Simulation summary

PBEsol+DMFT predicts that O substituting for N in ZnPbTi4N2 (space group P-6m2) (25% O) has a largest screened d-shell local moment in the paramagnetic phase of 0.229 μ_B and a largest equal-time local magnetic moment of any d shell of 1.642 μ_B. PBEsol+DMFT predicts that C14 TaCo2 (space group P63/mmc) has a largest screened d-shell local moment in the paramagnetic phase of 0.359 μ_B and a largest equal-time local magnetic moment of any d shell of 1.512 μ_B. PBEsol+DMFT gives ruthenium oxide (RuO2) (space group Pa-3) a largest screened d-shell local moment in the paramagnetic phase of 0.520 μ_B and a largest equal-time local magnetic moment of any d shell of 1.674 μ_B. PBEsol+DMFT predicts that a neutral Pd-site vacancy (V_{Pd}) (site 1 of 5) in chromium palladium telluride (CrPd14Te) (space group P4/mmm) (32-atom cell) has a largest screened d-shell local moment in the paramagnetic phase of 4.403 μ_B and a largest equal-time local magnetic moment of any d shell of 4.480 μ_B.